First-principles data

At the r2SCAN level, interstitial N in Ta4GaC2 in Cmcm shows a N binding energy (one added atom) of -0.52 eV, a relaxation volume of one N interstitial of 9.6 Å³ and a net cell magnetic moment change ΔM for one added N atom of 0.00 μB.